First-principles data

Sc$_{3}$Mn$_{3}$B (space group Fd$\bar{3}$m) by DFT (PBE) => energy of formation -0.03 eV/atom
EuSiCO (space group P3m1) by r2SCAN meta-GGA (remark: doubtful: it includes the strain energy of another functional's geometry) => energy of formation -0.31 eV/atom
ordered Rb$_{0.5}$Li$_{0.5}$Ta$_{0.5}$Nb$_{0.5}$O$_{3}$ (space group R3m) by DFT (PBE) (remark: doubtful: it includes the strain energy of another functional's geometry) => energy of formation -2.57 eV/atom
RuNi$_{4}$Si$_{10}$ (space group R$\bar{3}$m) by revPBE => energy of formation -0.29 eV/atom